Simulation summary

Calculations on Bi2 Hg1(10-11) surface (space group P-3m1, No. 164) (d_slab = 9.4 Å) with DFT (PBEsol) yield a density of states within about 0.2 eV of the Fermi level of 0.260 states/eV per atom.